First-principles data

| compound | space group | method | hull distance [meV/atom] | cohesive energy E$_{c}$ [eV atom⁻¹] | ρ [g cm⁻³] | SOC-corrected formation energy [eV atom⁻¹] |
|---|---|---|---|---|---|---|
| Cs$_{2}$TlMg$_{2}$F$_{7}$ | I4/mmm | DFT-r2SCAN | 13 | 4.31 | 5.52 | -3.209 |